DFT results

## (100) tetragonal AgCuAl2S4 surface in I-42m, 13.3 Å film
r²SCAN+D3(BJ)-ATM results
calculated minimum vertical band gap: 1.138 eV

## (010) orthorhombic gallium monoxide surface in Immm, 7.9 Å film
r²SCAN+D3(BJ) results
conduction band minimum below the vacuum level: 2.90 eV

## (010) monoclinic Ca5MgS6 surface in C2/m, 5.9 Å film
GW (G0W0@r²SCAN) results
calculated electronic band gap: 3.89 eV

## orthorhombic CrFCl2 in Immm
LDA results
largest on-site spin moment: 2.971 μB

## L21 TiCo2Al, tin incorporated on the aluminum sublattice (Sn_{Al}), 1 in 8
r²SCAN results
density of states within about 0.4 eV of the Fermi energy: 0.332 states/eV per atom
near-EF spin polarization: 82.70 %
cell spin magnetic moment: 9 μB
largest on-site spin moment: 0.987 μB

## tetragonal Rh2NiInB in P4/mmm, neutral vacancy on the indium sublattice (V_{In}), 30-atom cell
HSE06 results
density of states within about 0.4 eV of the Fermi energy: 0.509 states/eV per atom

## orthorhombic Ca3CrN3 in Cmcm, neutral vacancy on the nitrogen sublattice (V_{N}) (site 2 of 2), 28-atom cell, from the pure elements
r²SCAN results
E_f: 3.64 eV

## La3PtTe2, slab cut parallel to the (100) plane, about 9 Å thick (on the ordered crystal's own axes), with S for the outermost Te
PBEsol results
mean nearest-neighbour distance: 2.868 Å
thickness excluding van der Waals radii: 6.665 Å
minimum distance d_min from a substitution site to any atom in the rest of the slab: 2.838 Å

## Mn3Si in Fm-3m, Sb substituting for Mn (next to 8 Mn), 1 in 24
PBEsol results
remark: doubtful
density of states within about 0.4 eV of the Fermi energy: 0.981 states/eV per atom
near-EF spin polarization: 61.36 %
cell spin magnetic moment: 6.758 μB
largest on-site spin moment: 2.311 μB

## monoclinic HfTiGe2O8 in Cm, nitrogen incorporated on the oxygen sublattice (N_{O}) (site 4 of 8), 1 in 24
RS-DDH results
calculated maximum gap around the Fermi energy: 3.753 eV
calculated energy separation between the highest filled and lowest empty states: 3.753 eV
cell spin magnetic moment: 1 μB
largest on-site spin moment: 0.707 μB

## Zn2SeTe in R3m, neutral Te vacancy (site 1 of 4), 48-atom cell, from the pure elements
PBEsol results
E_f: 3.04 eV

## stannite copper cadmium tin selenide in I-42m
HISS results
calculated maximum gap around the Fermi energy: 1.194 eV
calculated energy separation between the highest filled and lowest empty states: 1.194 eV
measured: band gap 0.96 eV (tetragonal)

## (11-20) rhombohedral SrNiCu2 surface in R3m, 8.2 Å film
AM05 results
workfunction: 2.85 eV

## orthorhombic Pt6Cu2Zn in Fmmm
r²SCAN results
calculated electronic band gap: 0.00 eV

## monoclinic Cd8S6TeSe in Pm
Stillinger-Weber (force field) results
incompressibility: 58 GPa

## Ta2NbNi3Al6 in Cm, neutral Nb-on-Al antisite (site 1 of 6), 36-atom cell
vdW-DF-cx results
density of states within about 0.4 eV of the Fermi energy: 0.630 states/eV per atom